First-principles data

With r2SCAN, we obtain for tetragonal PrMo₂Si₂C in P4/mmm a heat of formation of -0.48 eV atom⁻¹. Calculations on tetragonal Sr₄AlP₄ in P4₂/nmc with r²SCAN+rVV10 yield a heat of formation of -1.17 eV atom⁻¹. With r2SCAN, we obtain for Ca5Rh2 in C2/c a heat of formation of -0.33 eV atom⁻¹. Calculations on YZn9In2 in R-3m with r2SCAN yield a heat of formation of -0.12 eV atom⁻¹. With r²SCAN+rVV10, we obtain for tetragonal Fr₄NaBr₅ in I4 a heat of formation of -1.87 eV atom⁻¹. Calculations on monoclinic SrAgSb in P2₁/m with r²SCAN+rVV10 yield a heat of formation of -0.83 eV atom⁻¹. Calculations on trigonal Ni₂PtAl₃ in P-3m1 with r2SCAN yield a heat of formation of -0.79 eV atom⁻¹. With r2SCAN, we obtain for monoclinic SrNb₄O₈ in Cm a heat of formation of -2.85 eV atom⁻¹. With r²SCAN+rVV10, we obtain for orthorhombic AgGa₄Se₇ in Pmn2₁ a heat of formation of -0.51 eV atom⁻¹. With r2SCAN, we obtain for tetragonal ordered Ni₃In₀.₅Al₀.₅ in P4/mmm a heat of formation of -0.23 eV atom⁻¹. Calculations on triclinic Ag₆SeSF₂ in P1 with r2SCAN yield a heat of formation of -0.55 eV atom⁻¹. With r²SCAN+U, we obtain for tetragonal CuCoCrO₄ in P4₁22 a heat of formation of -1.48 eV atom⁻¹. Calculations on orthorhombic Ba₂Au₃In in Fmmm with r2SCAN yield a heat of formation of -0.72 eV atom⁻¹. Calculations on tetragonal Zr₄NiBi₂ in I4/mcm with r2SCAN yield a heat of formation of -0.43 eV atom⁻¹. Calculations on ZrMnCoP2 in I-4m2 with r2SCAN yield a heat of formation of -0.84 eV atom⁻¹. Calculations on orthorhombic Ni₁₄CuAl in Amm2 with r2SCAN yield a heat of formation of -0.06 eV atom⁻¹. Calculations on rhombohedral K₄Sc₃GaO₈ in R-3m with r2SCAN yield a heat of formation of -2.72 eV atom⁻¹. With r2SCAN, we obtain for tetragonal MnRh₁₂Pt₃ in P4/mmm a heat of formation of -0.07 eV atom⁻¹. Calculations on monoclinic Eu₂Ta₂O₇Cl₂ in C2/m with r2SCAN yield a heat of formation of -3.03 eV atom⁻¹. With r2SCAN, we obtain for orthorhombic BaAg in Pnma a heat of formation of -0.27 eV atom⁻¹. Calculations on triclinic YMnW₂O₈ in P-1 with r²SCAN+U yield a heat of formation of -2.59 eV atom⁻¹. With r2SCAN, we obtain for tetragonal SrAu₉Al₂ in I4₁/amd a heat of formation of -0.38 eV atom⁻¹. With r2SCAN, we obtain for KBa2TeO6 in P21/c a heat of formation of -2.07 eV atom⁻¹. With r2SCAN, we obtain for orthorhombic Ca₆Rh₂Au in Immm a heat of formation of -0.42 eV atom⁻¹.